Crystal; Space group; Case; Method; Remark; Result; experiment
ordered Hf0.5Zr0.5O2; P-4m2; neutral interstitial zirconium (Zr(i)), 24-atom simulation cell; DFT-HSE06; -; "calculated largest energy gap near the Fermi level 2.835 eV; calculated energy separation between the highest filled and lowest empty states 1.654 eV"; -
Hf3S4Se2; -; vanadium incorporated on the hafnium sublattice (next to 5 S and 1 Se) in a sheet, sublattice concentration 1/9; DFT-PBEsol; doubtful: the moment doesn't fit the electron count, so bands are partly filled on this k-mesh; "total spin magnetic moment of the cell 1.5 μ_B; maximum spin magnetic moment on a single atom 1.149 μ_B"; -
HfVO4; Cmmm; Ta substituting for Hf, 1 in 4; DFT-PBE; doubtful; "density of states within about 0.4 eV of the Fermi energy 0.451 states/eV per atom; spin polarisation in the vicinity of the Fermi level 99.84 %"; -
CoPtAgAl; F-43m; -; DFT-PBEsol; -; "mean carrier speed at the Fermi energy 3.228 10⁵ m/s; spin polarisation in the vicinity of the Fermi level -45.10 %"; -
CuPt-ordered In0.5Al0.5P; -; (11-20) surface plane, thickness t = 8.1 Å; DFT-PBE; -; specific surface energy 0.67 J m-2; -
antifluorite Rh2As; -; antimony incorporated on the arsenic sublattice (Sb(As)), 25% Sb-doped; WC; -; density of states within about 0.4 eV of the Fermi energy 0.438 states/eV per atom; -
Rb2ClF; P4/mmm; -; DFT-PBEsol; -; electron effective mass 0.46 m0; -
MoFePtNi; P4mm; (110) surface plane, thickness t = 5.7 Å; DFT-PBE; -; "mean nearest-neighbour (NN) spacing 2.535 Å; slab thickness between the outermost nuclei 3.887 Å; min. internuclear distance 2.427 Å"; -
InGa2N3; Imm2; (010) surface plane, thickness t = 10.0 Å; DFT-PBE; -; electron affinity χ 4.96 eV; -
GeGa2Te4; R3m; sheet, 1 layer; rVV10; doubtful; energy of cleavage 0.43 J m-2; -
ordered In0.5Ga0.5N; Cm; (010) surface plane, thickness t = 6.7 Å; vdW-DF2; -; IP 5.73 eV; -
In2SeS; P63mc; sheet, 1 layer; PET-MAD-S 1.6+D3(BJ) (machine-learned potential); -; energy of cleavage 0.31 J m-2; -
θ-aluminium oxide; -; (100) surface plane, thickness t = 5.8 Å; HSE06@PBE; -; electron affinity χ 2.39 eV; Al2O3 (phase not stated): electron affinity 1.92 eV
titania; P3121; -; r²SCAN+rVV10; -; calculated direct band gap 4.152 eV; TiO2 (anatase, I41/amd): smallest direct gap 3.5 eV
ordered InTe0.375Se0.375S0.25; P3m1; silicon incorporated on the indium sublattice (Si(In)) (site 4 of 8), 4.17% Si-doped; PBE+D3; doubtful; "total spin magnetic moment of the cell 0.098 μ_B; maximum spin magnetic moment on a single atom 0.010 μ_B"; -
Be5Pd; Cm; neutral carbon interstitial (C(i)), 36-atom supercell at -0.5% equibiaxial strain parallel to (110), Pd-rich growth conditions; PET-OMat-S (machine-learned potential); -; formation enthalpy 3.05 eV; -
CdBiO2Cl; P21/m; -; PBE+D3(BJ); -; heat of formation -1.27 eV per atom; -
cadmium(II) chloride; R-3m; atomically thin sheet, 3L; r²SCAN+D3(BJ); -; IP 8.34 eV; -
WMoS3Se; P3m1; neutral W-on-Mo antisite, 24-atom cell; HSE06@PBE; -; "calculated largest energy gap near the Fermi level 1.263 eV; calculated energy separation between the highest filled and lowest empty states 1.263 eV"; -
ordered Sn0.75Ge0.25O2; Immm; bismuth incorporated on the tin sublattice (Bi(Sn)) (site 2 of 2), sublattice concentration 1/6; DFT-PBEsol; -; energy of substitution 2.85 eV; -
In2AlSb3; I-4m2; (100) surface plane, thickness t = 4.5 Å; PBE+D3; -; calculated direct band gap 1.051 eV; -
SrAgAs; P63/mmc; neutral Ag vacancy, 24-atom cell, from the pure elements; DFT-r2SCAN; -; formation enthalpy 0.41 eV; -
TiPdSi2; P21/m; (010) surface plane, thickness t = 5.3 Å; DFT-r2SCAN; -; E_vac − EF 4.52 eV; -
Al2Cu; P-3m1; silicon incorporated on the aluminum sublattice (Si(Al)), sublattice concentration 1/18; MACE-MPA-0 (machine-learned potential); -; energy of substitution 0.38 eV; -